DFT results

HSE06 predicts that tetragonal CsRb2TaSe4 (space group I-42m) has a theoretical band gap of 2.9 eV.
HISS predicts that CsNa2LaCl6 (space group R3) has an elastic constant C33 of 20.33 GPa, an elastic constant C44 of 6.55 GPa, a Poisson's ratio (Hill average) of 0.312, a longitudinal speed of sound in a polycrystal of 2.813 km/s, a transverse speed of sound in a polycrystal of 1.470 km/s and an elastic Debye temperature of 155.3 K.
PBEsol+SOC predicts that MnWO4 (space group P-1) (remark: not the ground state) has a net moment of 0.8 μB per atom.
PET-OMat-S (machine-learned potential) predicts that tetragonal ordered ZnGe0.5Si0.5N2 (space group I-42m) ([001] axis strained by -3%, remaining dimensions unchanged) has an energy relative to the unstrained cell of 8.760 meV/atom and a uniaxial stress, positive in tension of -8.631 GPa.
LDA gives tetragonal Li2MgGeTe4 (space group I-4) an energy of formation of -0.6 eV per atom.
HSE06 predicts that monoclinic ordered Mg0.25Zn0.25Cd0.5Te (space group Cm) has an energy of formation of -0.7 eV per atom.
HSE06 predicts that tetragonal LaAs2O4I (space group P4/mmm) (remark: doubtful: it includes the strain energy of another functional's geometry) has an energy of formation of -1.6 eV per atom.
PBEsol predicts that monoclinic KAuP2 (space group Cm) has an elastic Debye temperature of 187.6 K.
r2SCAN-L gives orthorhombic MoNb2TaC4 (space group Pmmm) a density of states within about 0.2 eV of the Fermi level of 0.430 states/eV per atom.
mBEEF gives tetragonal Y3Au2Ga (space group P4/mmm) a density of states within about 0.2 eV of the Fermi level of 0.527 states/eV per atom.
r2SCAN gives orthorhombic Y2Rh2Sb (space group Immm) a density of 7.954 g/cm³, a mean distance to the nearest neighbour of 2.766 Å, a lattice constant a of 4.408 Å, a lattice constant b of 5.794 Å, a lattice constant c of 8.263 Å and a mean distance from the Y site to its 15 nearest neighbours of 3.310 Å.
rev-vdW-DF2 gives monoclinic ordered Ba1.5Sr0.5HfS4 (space group C2) (remark: doubtful) a mean electron mass of 1.79 electron masses.